{"compound": "PbGeO2", "space_group": "C2/m, monoclinic", "system": "under 3 GPa pressure", "method": "LDA", "cell volume per atom [Å3/atom]": 14.9}